We ran GGA-PBEsol on Li6PO5F (space group #216) and found that its E_f is -2.29 eV/atom.
When TiNb2Mo3 (space group #123) is calculated with HSE (remark: doubtful: it includes the strain energy of another functional's geometry), the E_f is -0.07 eV/atom.
We ran GGA-PBEsol on Ga4PAs2Sb (space group #82) and found that its E_f is -0.26 eV/atom.
We ran GGA-PBEsol on InGa2AlSb4 (space group #38) and found that its E_f is -0.09 eV/atom.
When RbMgInBr6 (space group #149) is calculated with PET-OMAD-S (machine-learned potential), the E_f is -1.40 eV/atom.
We ran r²SCAN on AgHg2InSe3S (space group #8) and found that its E_f is -0.37 eV/atom.
We ran HSE on Ti3Mo3IrAl (space group R3) and found that its E_f is -0.42 eV/atom.
We ran TPSS on B5N3AsP (space group #38) (remark: doubtful: it includes the strain energy of another functional's geometry) and found that its E_f is -0.36 eV/atom.